Computed values

4H-SiC (P63mc), interstitial O next to interstitial O, 4H polytype, charge 0, Cs symmetry, local vibrational mode: the highest of 4
functional: r²SCAN
share of the mode's kinetic energy (on a C 1.39 Å from the defect's O): 0.53
share of the mode's kinetic energy (on the defect's O with the shorter distance to its nearest C): 0.24
share of the mode's kinetic energy (on the defect's O with the longer distance to its nearest C): 0.20
angle of the motion from the c axis (for the defect's O with the shorter distance to its nearest C): 22 degrees

amorphous multicomponent oxide with In, Ga and Zn cations in a mole ratio of 1:1:2, O atom (bonded to 2 In, 1 Ga and 1 Zn; 3.38 Å from the defect) at an O vacancy holding two H (charge 0; as two H on metals; the missing O was bonded to 2 In and 2 Zn; nearest metals Zn at 1.8 Å, In at 2.2 Å, In at 2.4 Å, Zn at 3.0 Å and Ga at 3.4 Å)
functional: LAK on r2SCAN geometries
remark: such values missed their lab check; a learned potential made the glass; the sign means little, as η is near 1
quadrupole coupling C_Q of ¹⁷O: -2.11 MHz

a-Al2O3 (7.2 OH/nm²), reaction O-H* + Si2H6 → O-SiH2(SiH3)* + H2, 1.11 nm² periodic slab, gas held at 10 Pa
functional: transition-state theory on HSE06-D3(BJ)//r2SCAN+rVV10
remark: r2SCAN+rVV10 missed its lab check on sticking probabilities; includes a surface proton's move; one patch of a glass that a learned potential made; the slab has a lower form; with estimated vibrations
log10 of the rate constant of the reaction from the adsorbed state in s⁻¹ (250 °C): 1.3

amorphous InGaZnO4 of low density (5.24 g/cm³), O atom (bonded to 3 In and 1 Zn; 3.27 Å from the defect) at an O vacancy holding one H (charge -1; as H on metal; the missing O was bonded to 2 In and 1 Ga; nearest metals Ga at 1.8 Å, In at 2.2 Å, In at 2.5 Å, Ga at 3.2 Å and In at 3.5 Å)
functional: r²SCAN
remark: not checked against measurements; a learned potential made the glass; metals trap two of the electrons, and in HSE06 such forms are almost never as stable as charge +1; includes a lasting rearrangement of the glass; without the cell's charged background, about 0.2 eV higher per unit of positive charge; with the core hole its sign may differ
initial-state O 1s binding-energy shift (relative to its element's mean in the defect-free film): 0.41 eV
initial-state O 1s binding-energy shift (relative to the same atom without the defect): -0.05 eV